DFT results

A Si atom (bonded to 4 O at 1.59 to 1.63 Å; 3.4 Å from the defect's centre; 2.5 Å into the amorphous SiO2 from the interface) at interstitial H (charge -1; 0.1 Å into the Si0.75Ge0.25 from the interface) in a stack of SiO2 on Si0.75Ge0.25(110) strained to Si was studied in PBEsol ΔSCF on HSE06 geometries (remark: atoms' shifts narrowly missed their lab check; one small model of the interface; the frozen core made Si's shifts 12% too large in test molecules; includes this model's interface dipole), where its core-level Si 2p binding-energy shift (relative to the mean line inside the Si0.75Ge0.25 without the defect) equals 2.51 eV, its initial-state part of the Si 2p shift (relative to the mean line inside the Si0.75Ge0.25 without the defect) equals 0.54 eV and its final-state (screening) part of the Si 2p shift (relative to the mean line inside the Si0.75Ge0.25 without the defect) equals 1.97 eV. Within DD-r²SCAN, a Ge-for-La substitution (GeLa) in hexagonal lanthanum(III) oxide (net spin 1 μB at charge 0 and 0 μB at charge -1, in a metastable form at charge -1) (remark: one charge is never the lowest (negative U); such values missed their lab check) is found to have a relaxation energy (charge 0, from the geometry of charge -1) of 1.77 eV and a relaxation energy (charge -1, from the geometry of charge 0) of 1.84 eV. Cr at the Mo(110)/TiN(111) coincidence interface with Ti-terminated TiN (one solute atom per 0.98 nm², matched at 14:13 surface cells, rotated by 0.8°, TiN strained by 0.2% and -2.7%) was studied in r2SCAN (remark: not checked against measurements; an idealized interface, with no sites tried inside the TiN), where its free-surface segregation energy from a substitutional site in bulk Mo (negative if bound) (solute on the Mo fracture surface) equals -0.38 eV. An O atom (neighbours Ga at 1.83 Å (which has 4 O), Ga at 1.85 Å (4 O), In at 2.27 Å (6 O); H at 2.21 Å; 2.22 Å from the defect) at interstitial H (charge -1; as H on metal; nearest metals Ga at 1.5 Å, Ga at 2.5 Å, Ga at 2.7 Å, In at 2.9 Å and In at 3.2 Å) in amorphous In-Ga-Zn oxide (In:Ga:Zn = 2:3:1) was studied in LAK on r²SCAN geometries (remark: such values missed their lab check; a learned potential made the glass; usually not the lowest form at this charge), where its quadrupole coupling C_Q of ¹⁷O equals 6.99 MHz and its field-gradient asymmetry η equals 0.47. Within r²SCAN ΔSCF on r²SCAN+rVV10 geometries, a C atom (in C9H17N2O3Ti; bonded to H and 2 C; C-C 1.34 to 1.49 Å) of the adsorbed product of the step O-Ti(C5H5)(NMe2)2* + O3 → O-Ti(NMe2)2(C5H5O3)* (earlier: TiCp(NMe2)3 binds at O-H and loses NMe2 as HNMe2) on α-cristobalite SiO2(101) with 4.9 single silanols per nm² (coverage 0.61 per nm²) (remark: not checked against measurements; the product may have lower forms) is found to have a core-level C 1s binding-energy shift (relative to C bonded to H, 2 C and Ti in gaseous TiCp(NMe2)3) of -0.07 eV, an initial-state part of the C 1s shift (relative to C bonded to H, 2 C and Ti in gaseous TiCp(NMe2)3) of 0.48 eV and a final-state (screening) part of the C 1s shift (relative to C bonded to H, 2 C and Ti in gaseous TiCp(NMe2)3) of -0.55 eV. Within r²SCAN ΔSCF on r²SCAN+rVV10 geometries, a C atom (bonded to 3 H and C) of intact adsorbed HexSH on surface-hydroxylated m-ZrO2(-111) (4.5 OH_br/nm²) (coverage 0.75 per nm²) (remark: its lab check passed, but had no case like this; at best metastable, as a reacted form is lower) is found to have a core-level C 1s binding energy (from the vacuum level of the adsorbate-free surface, calibrated to one measured line) of 289.51 eV. the first transition state for Si–Ge bond cleavage in Si(GeH3)(OH)2-GeH3 (SiGe cluster model) by HF in water (4 further explicit waters, etchant at 1 mol/L, associative path; at this point: Si-F forms and 3 H transfers) was studied in ωB97M-V/SMD//B3LYP-D4, where its Si-Ge Wiberg bond order (bond to the leaving group) equals 0.90, its intrinsic atomic orbital charge on the central Si equals 1.17 e, its intrinsic atomic orbital charge on the leaving Ge equals 0.15 e and its Si-F Wiberg bond order (forming bond) equals 0.30. Within PBE0-D3(BJ)//ωB97X-D3(BJ), gaseous Ni(SiClF2)Cl is found to have an energy of the triplet relative to the singlet of 5.6 kJ/mol.